Computed values

compound; symmetry; case; functional; Si-F-Ge angle [°]
zinc-blende SiGe; F-43m; interstitial F next to interstitial O, an ordered alloy, charge +1, Cs symmetry, atom: the defect's F, with 1 Si and 1 Ge as neighbours; r²SCAN; 123